hexagonal Ru (P6₃/mmc, No. 194), in shear on (10-11) along [-12-10], other stresses relaxed by RPBE → shear stress based on instantaneous area at a shear strain γ of 1.4% 2.54 GPa, shear stress based on instantaneous area at a shear strain γ of 3.5% 6.32 GPa, shear stress based on instantaneous area at a shear strain γ of 7% 12.2 GPa, shear stress based on instantaneous area at a shear strain γ of 10.5% 17.1 GPa